First-principles data

Task: estimate the HSEsol+SOC result for a neutral N interstitial defect (N_{i}) in Zr3Rh2AuAl3 intermetallic in P-62m, no. 189 (supercell of 27 atoms) (remark: doubtful: the average over energy may be far from the value at the Fermi level itself, and can even change the other way).
Answer: mean density of states in a window of roughly ±0.4 eV centred on EF 0.265 states/eV per atom

Task: estimate the DFT (r2SCAN) result for a neutral Ti vacancy (next to 1 Ge and 4 Si) in Ti2V2GeSi in P4mm (24-atom cell).
Answer: mean density of states in a window of roughly ±0.4 eV centred on EF 0.678 states/eV per atom

Q: What does MS-B86bl give for a Nb dopant on a Hf site (Nb_{Hf}) (site 2 of 3) in W3Hf3C4Si2 in P3m1, no. 156 (x_Nb = 11.1%) (remark: doubtful: the cells may differ in a second way, such as a distortion that only some of them made, so their differences needn't come from the stated change)?
A: The mean density of states in a window of roughly ±0.4 eV centred on EF is 0.370 states/eV per atom.

Q: What does r2SCAN+SOC give for Hf2AgZn2 intermetallic in P4/mbm, no. 127?
A: The mean density of states in a window of roughly ±0.4 eV centred on EF is 0.563 states/eV per atom.

Q: What does DFT (r2SCAN) give for a neutral vacancy on the Ga sublattice (V_{Ga}) (site 1 of 3) in Mg2NiGa8 intermetallic in P4/mmm, no. 123 (supercell of 33 atoms)?
A: The mean density of states in a window of roughly ±0.4 eV centred on EF is 0.310 states/eV per atom.

Q: What does hybrid DFT (HSE06) give for BaSrAu4 in P6/mmm?
A: The mean density of states in a window of roughly ±0.4 eV centred on EF is 0.288 states/eV per atom.

Task: estimate the hybrid DFT (HSE06) result for a Si dopant on a Ge site (Si_{Ge}) (site 2 of 3) in tin germanide Sn2Ge3 in C2/m, no. 12 (1 of 18 replaced).
Answer: mean density of states in a window of roughly ±0.4 eV centred on EF 0.052 states/eV per atom

Q: What does MS0 give for a P dopant on a N site (P_{N}) (site 2 of 3) in chromium nitride Cr3N2 in C2/m, no. 12 (1 of 18 replaced) (remark: doubtful: the run may have ended in a false, metastable or unconverged electronic or spin state)?
A: The mean density of states in a window of roughly ±0.4 eV centred on EF is 0.428 states/eV per atom, the DOS spin polarization near EF is -0.52 % and the total spin moment ms of the cell is 32.69 Bohr magnetons.

Task: estimate the r2SCAN+SOC result for a neutral Sn-on-Sb antisite defect (Sn_{Sb}) in gold copper tin antimonide Au2Cu2SnSb in I4mm, no. 107 (supercell of 30 atoms).
Answer: mean density of states in a window of roughly ±0.4 eV centred on EF 0.315 states/eV per atom

Q: What does PBEsol+SOC give for Fe2Al3 intermetallic in I4/mmm, no. 139?
A: The mean density of states in a window of roughly ±0.4 eV centred on EF is 0.888 states/eV per atom, the largest on-site spin moment is 0.171 Bohr magnetons and the magnitude of the largest atomic orbital magnetic moment is 0.011 Bohr magnetons.

Task: estimate the DFT (r2SCAN) result for a neutral La-on-In antisite defect (La_{In}) in La2Zn2In intermetallic in P4/mbm, no. 127 (supercell of 30 atoms).
Answer: mean density of states in a window of roughly ±0.4 eV centred on EF 0.789 states/eV per atom

Task: estimate the DFT (r2SCAN) result for the barium nickel antimonide BaNiSb in P213, no. 198.
Answer: mean density of states in a window of roughly ±0.4 eV centred on EF 0.605 states/eV per atom